Pd3Ni3GeSi2 (P-6); SevenNet-l3i5 (machine-learned potential); shear modulus (Hill average) 43.19 GPa; Young's modulus (Hill average) 119.8 GPa; elastic constant C11 228.1 GPa; elastic constant C12 147.3 GPa; elastic constant C13 158.9 GPa; elastic constant C33 212.6 GPa